Formula, Symmetry, Case, Theory, Remark, Volume [A^3/atom]
B1 MgSe, -, +1.2% uniaxial strain along [001], PET-OMat-S (machine-learned potential), -, 21
AgZn2AlS4, I-42m, -, PET-MAD-S 1.6 (machine-learned potential), -, 20
MgY2Al, #71, -, DFT (LDA), -, 24
In4Al3P7, #160, -, DFT (r2SCAN), -, 23
Pb3ZnS4, #123, -, DFT (r2SCAN), -, 25
HfPtZn2, F-43m, -, MACE-MPA-0 (machine-learned potential), -, 16
Rh3AsP, #24, +0.8% biaxial strain in the (100) plane, BEEF-vdW, -, 15
Sr2LaTaO6, #12, -, hybrid DFT (HSE06), -, 15
Sn9Si, #160, -, DFT (r2SCAN), -, 34
Ti3Ir2NiGa3, #189, -, r2SCAN+rVV10, -, 14
TaFePtPd, I-4m2, +1% biaxial strain in the (001) plane, EAM (force field), doubtful: it relaxed to a cell whose proportions differ from the given one's by over 8%, 15
Cs2KYCl6, Fm-3m, -, optB88-vdW, -, 34
AlNbO4, #65, -1% biaxial strain in the (100) plane, DFT (r2SCAN), -, 10
Ti3MoCN3, #25, -, GFN1-xTB (tight binding), -, 9
Pt10InSn, #12, -, DFT (r2SCAN), -, 16
ZnV4GaC2, #187, -, hybrid DFT (HSE06), -, 12
Ti3MoIr2, #65, -1% biaxial strain in the (001) plane, DFT (r2SCAN), -, 15
GeTiO4, #9, -, r2SCAN+D3(BJ)-ATM+SOC, -, 19
OsNO2F6, #65, at 6 GPa, r2SCAN+D3(BJ), -, 11
CaCu5, #216, -, PET-OMat-S (machine-learned potential), -, 15
CaCuAs, #129, -, DFT-PBEsol, -, 19
Cu4Zr2Se5S, #8, -, DFT (r2SCAN), -, 21
Cs2PdTe2, Immm, -, PET-OMAD-S (machine-learned potential), -, 37
B2AsSb, #160, -1.5% uniaxial strain along [1-100], SOGGA, -, 15